{"formula": "SrCo2Ge2", "sg": "#139", "xc": "r²SCAN+rVV10", "theoretical Eg [eV]": 0.00}
{"formula": "ordered Cu4Sn0.5Si0.5", "sg": "#83", "xc": "MACE-MPA-0 (machine-learned potential)", "VRH shear modulus G [GPa]": 38.55, "Young's modulus (Voigt–Reuss–Hill average) [GPa]": 105.0, "maximum zone-centre phonon frequency ω_max of the modelled cell [cm-1]": 276.5, "E_mix (ref. Cu4Si and Cu4Sn, both I4/m) [meV per atom]": 4.335, "Hill-averaged Poisson ratio": 0.362, "polycrystalline longitudinal elastic wave velocity vl [km/s]": 4.595}
{"formula": "MgCu2SiS4", "sg": "#121", "xc": "AK13", "remark": "doubtful", "electron effective mass m* [m_e]": 1.15}
{"formula": "BaAuCu", "sg": "#187", "xc": "DFT-LDA", "average DOS within approximately ±0.2 eV of the Fermi level [states/eV per atom]": 0.421, "⟨vF⟩ [10⁵ m/s]": 5.334}
{"formula": "In3PO7", "sg": "#160", "xc": "DD-RSH-CAM", "theoretical Eg [eV]": 5.69}
{"formula": "Ba3In4O9", "sg": "R-3", "case": "on the lattice of Ba3Sc4O9", "xc": "r2SCAN meta-GGA", "lowest zone-centre optic mode frequency (negative when imaginary) [cm-1]": -82.29, "one-third of the trace of the high-frequency dielectric tensor": 4.238, "long-wavelength index of refraction (isotropic average)": 2.059, "linear birefringence (e-ray index minus o-ray index)": 0.045}
{"formula": "Ta2O5", "sg": "Cmmm", "case": "+3.6% shear strain between [100] and [010]", "xc": "HSE06+BSE", "remark": "doubtful: the reference from which the result counts may be unsound", "binding energy E_bind of the lowest momentum-direct exciton [eV]": 0.537}
{"formula": "SrCa2O3", "sg": "#164", "xc": "r2SCAN meta-GGA", "electron effective mass m* [m_e]": 0.55}
{"formula": "NaSnP", "sg": "#160", "xc": "DD-RSH-CAM", "theoretical direct gap Eg,dir [eV]": 1.804}
{"formula": "ZrHfNiSi3", "sg": "#38", "case": "same cell size and shape as ZrTiNiSi3", "xc": "DFT-LDA", "average DOS within approximately ±0.2 eV of the Fermi level [states/eV per atom]": 0.591}
{"formula": "Ga2AlNAs2", "sg": "P3m1", "xc": "r²SCAN+SOC", "average DOS within approximately ±0.2 eV of the Fermi level [states/eV per atom]": 0.073}
{"formula": "Rb3TlCl4", "sg": "#139", "case": "(100) in-plane biaxial strain of +3%, no out-of-plane cell relaxation", "xc": "HSE06 hybrid DFT", "theoretical Eg [eV]": 4.85}
{"formula": "NbSn3S8", "sg": "#164", "xc": "HSE06 hybrid DFT", "remark": "doubtful: it includes the strain energy of another functional's geometry", "heat of formation [eV atom⁻¹]": -0.52}
{"formula": "Ag2CuAl", "sg": "Imm2", "xc": "WC", "average DOS within approximately ±0.2 eV of the Fermi level [states/eV per atom]": 0.277, "⟨vF⟩ [10⁵ m/s]": 10.51}
{"formula": "SbNbO4", "sg": "#36", "case": "+0.8% (001) biaxial strain", "xc": "r2SCAN meta-GGA", "lowest zone-centre optic mode frequency (negative when imaginary) [cm-1]": 57.74}
{"formula": "Pb3SnSe3Te", "sg": "#160", "xc": "r²SCAN+rVV10", "heat of formation [eV atom⁻¹]": -0.56}
{"formula": "TaMo5", "sg": "Cmmm", "xc": "DFT (PBEsol)", "mean atomic volume [Å³/atom]": 15.7}
{"formula": "Sr2AuCu", "sg": "#38", "xc": "r2SCAN meta-GGA", "volumetric mass density [g/cm³]": 6.272, "average nearest-neighbor distance [Å]": 2.938, "lattice parameter along the a axis [Å]": 4.543, "unit cell dimension b [Å]": 4.421, "cell length c [Å]": 11.49, "average Sr-site bond length (7 nearest neighbors) [Å]": 3.289}
{"formula": "Ti2HfN3", "sg": "#71", "xc": "r2SCAN meta-GGA", "average DOS within approximately ±0.2 eV of the Fermi level [states/eV per atom]": 0.406, "orientationally averaged unscreened plasma frequency [eV]": 6.984, "orientation-averaged ρλ product [10⁻¹⁶ Ω m²]": 7.276}
{"formula": "Ti2MoGa", "sg": "#123", "xc": "rev-vdW-DF2", "theoretical Eg [eV]": 0.00}
{"formula": "TiAu5", "sg": "#189", "xc": "DFT (PBEsol)", "mean atomic volume [Å³/atom]": 16.7}
{"formula": "TaWV2S8", "sg": "Pmm2", "case": "+0.8% biaxial strain in the (010) plane", "xc": "rVV10", "average DOS within approximately ±0.4 eV of the Fermi level [states/eV per atom]": 0.469, "spin polarisation of the electronic states near the Fermi level [%]": -11.48, "maximum site-projected spin moment [μB]": 1.077, "E_strained − E_unstrained [meV per atom]": 1.677, "average in-plane stress (σxx + σyy)/2 (tensile > 0) [GPa]": 1.779}
{"formula": "Ca2Pd2Si", "sg": "#71", "xc": "r2SCAN meta-GGA", "mean atomic volume [Å³/atom]": 20.7}
{"formula": "SrCaRhGa", "sg": "R3m", "xc": "r²SCAN+rVV10", "average DOS within approximately ±0.2 eV of the Fermi level [states/eV per atom]": 0.653, "⟨vF⟩ [10⁵ m/s]": 4.709}
{"formula": "CsRbLiRhBr6", "sg": "#156", "xc": "DFT (PBEsol)", "lowest zone-centre optic mode frequency (negative when imaginary) [cm-1]": 35.22, "one-third of the trace of the high-frequency dielectric tensor": 3.818, "long-wavelength index of refraction (isotropic average)": 1.954}
{"formula": "CsKPdCl4", "sg": "#47", "case": "-3% (001) biaxial strain", "xc": "DFT (PBEsol)", "remark": "without LO-TO splitting", "highest Γ-point phonon frequency [cm-1]": 337}
{"formula": "ordered PdIn0.5Al0.5", "sg": "#225", "xc": "TPSS", "heat of formation [eV atom⁻¹]": -0.65}
{"formula": "Ti4C2GeCd", "sg": "#187", "xc": "DFT (PBEsol)", "remark": "without LO-TO splitting", "highest Γ-point phonon frequency [cm-1]": 652}
{"formula": "ScGaN2", "sg": "P3m1", "xc": "DFT (PBEsol)", "remark": "without LO-TO splitting", "highest Γ-point phonon frequency [cm-1]": 618}
{"formula": "AuBiOTe", "sg": "#67", "xc": "MACE-MPA-0 (machine-learned potential)", "mean atomic volume [Å³/atom]": 22.2}
{"formula": "B5N4P", "sg": "#82", "xc": "GFN1-xTB (tight binding)", "theoretical direct gap Eg,dir [eV]": 6.326}
{"formula": "HfRh2Pd", "sg": "P4/mmm", "xc": "DFT (PBEsol)", "orientation-averaged ρλ product [10⁻¹⁶ Ω m²]": 8.251, "ρλ figure of merit for basal-plane transport [10⁻¹⁶ Ω m²]": 7.885, "(ρλ)_c [10⁻¹⁶ Ω m²]": 9.095, "Hill-averaged Poisson ratio": 0.284, "polycrystalline longitudinal elastic wave velocity vl [km/s]": 5.335, "polycrystalline shear wave velocity [km/s]": 2.930}